Computed values

At the GW (G0W0 from PBE) level, ZrSSe [P21/m] shows a calculated Eg (direct) of 1.540 eV. At the optB88-vdW level, SrAg2SiS4 [I222] shows a directionally averaged hole effective mass (harmonic mean) of 0.428 m₀. According to r²SCAN+D3(BJ), the Hf-Zr-Pd compound HfZr2Pd [P4/mmm] has an electronic DOS in a window of about ±0.2 eV centered on the Fermi energy of 0.839 states/eV per atom and an average vF of 3.405 10⁵ m/s. According to r2SCAN, NaCuHgSnS4 [I-4] (remark: without LO-TO splitting) has a highest optical phonon frequency at Γ of 336 cm^-1.